DFT results

According to r²SCAN, CaO12Pb2SrTi4 (I4/mmm) has a formation energy of -2.97 eV/atom.